CaC4O4 in I41/amd, (110) surface, 7.3 Å film by DFT (PBEsol) -> E_vac − E_VBM 6.91 eV
Li2YO6I in R-3 by r2SCAN meta-GGA -> volume per atom 11.6 Å³ per atom
Hf2ZrTaFe8 in P3m1, No. 156, Y_Hf (next to 12 Fe, 3 Hf and 1 Ta), 16.7% Y by r2SCAN meta-GGA -> density of states within about 0.4 eV of the Fermi energy 0.586 states/eV per atom, spin polarisation of the electronic states near the Fermi level 7.69 %, net μ_spin per cell 45.21 μ_B, maximum site-projected spin moment 2.586 μ_B
TiCrAs in P-62m, No. 189 by DFT (PBEsol) -> density of states within about 0.4 eV of the Fermi energy 0.709 states/eV per atom
Ru3PtAl4 in R-3m, No. 166, Al_Ru^{0} (8-fold site), 32-atom cell by HSE06 hybrid DFT -> density of states within about 0.4 eV of the Fermi energy 0.140 states/eV per atom
Pd2PtGe2 (010) surface in Cmc21, No. 36, 6.8 Å film by HSE06 hybrid DFT -> calculated E_g 0.00 eV
BaZnIn4 in P21/m, Rb substituting for Ba, 1 in 4 by HSE06 hybrid DFT -> substitutional energy 1.60 eV
SrCaPd2O6 in Amm2, No. 38 by SG4 -> bulk modulus K 150 GPa
Mg2YPd3 in P4/mmm, No. 123, La_Y, 1 in 4 by DFT (PBEsol) -> substitutional energy 0.63 eV
NaO in P63/mmc, (11-20) surface, 5.5 Å film by HSE06 hybrid DFT -> calculated min. direct gap 2.871 eV
Ca2ScAgTe4 in P2/m, No. 10, Na_Ca (site 2 of 2), 1 in 8 by r2SCAN meta-GGA -> calculated maximum gap around the Fermi energy 0.279 eV, calculated gap between the highest occupied and lowest unoccupied levels 0.000 eV
Ni3AlZn2Ga in C2/m, No. 12 by SCAN -> density of states within about 0.4 eV of the Fermi energy 0.463 states/eV per atom
HfSnPt2S8 in Cm, Al substituting for Sn, 1 in 4 by r2SCAN+D3(BJ) -> calculated maximum gap around the Fermi energy 0.912 eV, calculated gap between the highest occupied and lowest unoccupied levels 0.000 eV
VOF2 in Imm2 by BEEF-vdW -> volume per atom 13.2 Å³ per atom
YRh2PdGa4 in R-3m, No. 166 by WC -> density of states within about 0.2 eV of the Fermi energy 0.447 states/eV per atom
Sr3MgCu3 in P21/m, No. 11, V_Sr^{0} (6-fold site), 28-atom cell, from the pure elements by SG4 (remark: doubtful: it includes the strain energy of another functional's geometry) -> defect formation energy 1.97 eV
double perovskite LiLa2SbO6 (010) surface, 5.7 Å film by HSE06 hybrid DFT -> calculated E_g 3.91 eV
Y2Fe3Si (10-10) surface in P63/mmc, No. 194, 13.2 Å film by HISS (remark: doubtful: it includes the strain energy of another functional's geometry) -> specific surface energy 0.76 J/m2
TiTaWAl in F-43m, (110) surface, 9.0 Å film by rMS-RPBEl -> calculated E_g 0.00 eV
Pd2NiPt3Si4 in Amm2, No. 38 by PET-OMat-S (machine-learned potential) -> isotropic aggregate V_S 1.767 km s⁻¹, Debye temperature from elastic wave velocities 246.3 K
CaGe2O5 in P-1, No. 2, Ag_Ge (site 3 of 3), 1 in 8 by r2SCAN meta-GGA -> substitutional energy 7.90 eV
Ta4VMoC4 in P-1, No. 2 by r2SCAN+SOC -> density of states within about 0.4 eV of the Fermi energy 0.556 states/eV per atom
Ti3Rh2Pt2 in C2/m, No. 12, Fe_Pt, 1 in 8 by HSE06 hybrid DFT -> substitutional energy 3.15 eV
Y4CTe2 (001) surface in C2/m, No. 12, 14.6 Å film by r2SCAN+SOC -> calculated E_g 0.00 eV